Calculated properties

formula & system & functional & remark & bond length d(C-H) [angstrom] & bond length d(C-In) [angstrom] & height along the surface normal, measured from the adsorbate-free slab's topmost heavy atom [angstrom] \\
\hline
bare Ir(111) & C atom (in CH3In; bonded to 3 H and In) of reacted InMe3 (split into CH3In (on Ir) and 2 × CH3 (on Ir)), coverage 0.98 per nm² & r2SCAN+rVV10 & other products may be lower & 1.09 & 2.14 & 4.3 \\